Simulation summary

Compound	Space group	System	Theory	Remark	Result
epsilon-TiH2	-	relaxed using the r2SCAN functional	LAK	-	Sharvin conductance per unit area through the (001) plane 0.505 ×10¹⁵ S/m²; Sharvin conductance per unit area through the (100) plane 0.486 ×10¹⁵ S/m²; Sharvin conductance per unit area through the (110) plane 0.463 ×10¹⁵ S/m²; Sharvin conductance per unit area through the (101) plane 0.492 ×10¹⁵ S/m²; Sharvin conductance per unit area through the (111) plane 0.483 ×10¹⁵ S/m²
TaPt3	Pmmn	r2SCAN structure, axes a < c < b	HSE	-	Sharvin conductance per unit area through the (001) plane 0.259 ×10¹⁵ S/m²; Sharvin conductance per unit area through the (100) plane 0.518 ×10¹⁵ S/m²; Sharvin conductance per unit area through the (010) plane 0.532 ×10¹⁵ S/m²; Sharvin conductance per unit area through the (110) plane 0.493 ×10¹⁵ S/m²; Sharvin conductance per unit area through the (101) plane 0.436 ×10¹⁵ S/m²; Sharvin conductance per unit area through the (011) plane 0.415 ×10¹⁵ S/m²
Ta5B6	Cmmm	r2SCAN structure, axes a < c < b	HSE	-	Sharvin conductance per unit area through the (111) plane 0.567 ×10¹⁵ S/m²
Li2AgSn	F-43m	relaxed using the r2SCAN functional	LAK	-	Sharvin conductance per unit area through the (001) plane 0.611 ×10¹⁵ S/m²; Sharvin conductance per unit area through the (110) plane 0.610 ×10¹⁵ S/m²; Sharvin conductance per unit area through the (111) plane 0.626 ×10¹⁵ S/m²
CaPtSn	Pnma	r²SCAN geometry, b < a < c setting	LAK	-	Sharvin conductance per unit area through the (001) plane 0.381 ×10¹⁵ S/m²; Sharvin conductance per unit area through the (100) plane 0.267 ×10¹⁵ S/m²; Sharvin conductance per unit area through the (010) plane 0.411 ×10¹⁵ S/m²; Sharvin conductance per unit area through the (110) plane 0.375 ×10¹⁵ S/m²; Sharvin conductance per unit area through the (101) plane 0.348 ×10¹⁵ S/m²; Sharvin conductance per unit area through the (011) plane 0.425 ×10¹⁵ S/m²
Li2PtH2	Immm	r²SCAN geometry, a < b < c setting	r²SCAN + SOC	-	Sharvin conductance per unit area through the (111) plane 0.350 ×10¹⁵ S/m²
Rh8Zn5B4	Cmmm	r2SCAN structure, axes c < a < b	HSE	-	Sharvin conductance per unit area through the (001) plane 0.560 ×10¹⁵ S/m²; Sharvin conductance per unit area through the (100) plane 0.380 ×10¹⁵ S/m²; Sharvin conductance per unit area through the (010) plane 0.266 ×10¹⁵ S/m²; Sharvin conductance per unit area through the (110) plane 0.360 ×10¹⁵ S/m²; Sharvin conductance per unit area through the (101) plane 0.539 ×10¹⁵ S/m²; Sharvin conductance per unit area through the (011) plane 0.553 ×10¹⁵ S/m²
LiB	P63/mmc	-	RPBE	not checked against measurements; the lattice has imaginary phonons at 295 K in one or more functionals	Sharvin conductance per unit area through the (0001) plane 0.739 ×10¹⁵ S/m²; Sharvin conductance per unit area through the (10-10) plane 0.205 ×10¹⁵ S/m²; Sharvin conductance per unit area through the (11-20) plane 0.209 ×10¹⁵ S/m²; Sharvin conductance per unit area through the (10-11) plane 0.559 ×10¹⁵ S/m²; orientation-averaged ballistic conductance per unit area 0.418 ×10¹⁵ S/m²
antiperovskite Y3InC	-	relaxed using the r2SCAN functional	LAK	its Fermi surface is small, so slight doping could change this greatly	Sharvin conductance per unit area through the (001) plane 0.0360 ×10¹⁵ S/m²; Sharvin conductance per unit area through the (110) plane 0.0326 ×10¹⁵ S/m²; Sharvin conductance per unit area through the (111) plane 0.0332 ×10¹⁵ S/m²
BaIn	Cmcm	r2SCAN structure, axes c < a < b	LAK	-	Sharvin conductance per unit area through the (111) plane 0.132 ×10¹⁵ S/m²
Pt5TlP	P4/mmm	relaxed using the r2SCAN functional	r²SCAN + SOC	-	Sharvin conductance per unit area through the (001) plane 0.291 ×10¹⁵ S/m²; Sharvin conductance per unit area through the (100) plane 0.214 ×10¹⁵ S/m²; Sharvin conductance per unit area through the (110) plane 0.233 ×10¹⁵ S/m²; Sharvin conductance per unit area through the (101) plane 0.259 ×10¹⁵ S/m²; Sharvin conductance per unit area through the (111) plane 0.255 ×10¹⁵ S/m²
CaGe	Cmcm	at the r2SCAN equilibrium geometry, lattice constants ordered c < a < b	r²SCAN	-	Sharvin conductance per unit area through the (001) plane 0.320 ×10¹⁵ S/m²; Sharvin conductance per unit area through the (100) plane 0.228 ×10¹⁵ S/m²; Sharvin conductance per unit area through the (010) plane 0.161 ×10¹⁵ S/m²; Sharvin conductance per unit area through the (110) plane 0.229 ×10¹⁵ S/m²; Sharvin conductance per unit area through the (101) plane 0.291 ×10¹⁵ S/m²; Sharvin conductance per unit area through the (011) plane 0.305 ×10¹⁵ S/m²
LuCoGe2	Cmcm	r2SCAN structure, axes a < c < b	r²SCAN	-	Sharvin conductance per unit area through the (111) plane 0.676 ×10¹⁵ S/m²
LaAuCd	P-62m	r2SCAN structure	HSE	-	Sharvin conductance per unit area through the (0001) plane 0.574 ×10¹⁵ S/m²; Sharvin conductance per unit area through the (10-10) plane 0.400 ×10¹⁵ S/m²; Sharvin conductance per unit area through the (11-20) plane 0.399 ×10¹⁵ S/m²; Sharvin conductance per unit area through the (10-11) plane 0.557 ×10¹⁵ S/m²
LiCu2Si	Fm-3m	-	TASK	not checked against measurements	Sharvin conductance per unit area through the (001) plane 0.802 ×10¹⁵ S/m²; Sharvin conductance per unit area through the (110) plane 0.808 ×10¹⁵ S/m²; Sharvin conductance per unit area through the (111) plane 0.833 ×10¹⁵ S/m²; orientation-averaged ballistic conductance per unit area 0.815 ×10¹⁵ S/m²
HfAg	P4/nmm	relaxed using the r2SCAN functional	HSE	-	Sharvin conductance per unit area through the (001) plane 0.367 ×10¹⁵ S/m²; Sharvin conductance per unit area through the (100) plane 0.564 ×10¹⁵ S/m²; Sharvin conductance per unit area through the (110) plane 0.542 ×10¹⁵ S/m²; Sharvin conductance per unit area through the (101) plane 0.536 ×10¹⁵ S/m²; Sharvin conductance per unit area through the (111) plane 0.529 ×10¹⁵ S/m²